## (100)-oriented Ni2GaGe2 surface [Pmmn], 6.0 Å slab
r2SCAN results
work function Φ: 4.81 eV

## (110)-oriented Ta3W5 surface [P4/mmm], 11.3 Å slab
HISS results
calculated bandgap: 0.00 eV